Crystal  Symmetry  Functional  Real permittivity ε′ at 633 nm  Imaginary dielectric function ε_2(633 nm)
La2Cu3In  Fmmm  r²SCAN  -8.5  9.1
CsCl-type YbMg  -  r²SCAN  -7.8  10